Computed values

RPBE harmonic vibrations run on Pt/Pd/Ir(111), 110 °C finished: ν_M–CO (atop) = 474 1/cm
RPBE harmonic vibrations run on Pd-terminated Pd/Ni bilayer supported on Rh(111) at T = 100 °C finished: ν_M–CO (atop) = 391 1/cm
RPBE harmonic vibrations run on Pd3Zn/Ru(0001) at +1% strain, 285 °C finished: ν_M–CO (atop) = 400 1/cm, stretching frequency ν(C–O) for top-site CO = 2047 1/cm